| compound | space group | system | functional | remark | result |
|---|---|---|---|---|---|
| SrBi2Nb2O9 | Cmc21 | Sr vacancy | HSE | further charges may be stable | trap level Et − Ev (3+/2+) 0.43 eV; trap depth Ec − Et (3+/2+) 3.20 eV; trap level Et − Ev (2+/2-) 0.94 eV; trap depth Ec − Et (2+/2-) 2.70 eV |
| tetragonal Ba2TeSe2 | #139 | interstitial hydrogen atom (H_i) | DD-RSH-CAM | - | trap level Et − Ev (+/0) 1.53 eV; trap depth Ec − Et (+/0) 0.73 eV; trap level Et − Ev (0/-) 1.54 eV; trap depth Ec − Et (0/-) 0.72 eV |